| formula | symmetry | theory | calculated VBM–CBM gap [eV] |
|---|---|---|---|
| Cl2Fr2I3NbSe | Cm | HSE06 | 1.8 |